Within PBE0-D3(BJ), the gas-phase reaction Nb(nPr)Cl4 → NbCl4 + nPr is found to have a d_reactant(Nb-C), leaving ligand of 2.152 Å, a Σ(Wiberg-Mayer bond orders) to the leaving ligand of 0.90, a relaxed force constant of the dissociating bond of 172 N/m, a net Bader charge on the leaving group in the reactant of -0.23 e and an electronic bond dissociation energy without fragment relaxation of 263 kJ mol⁻¹.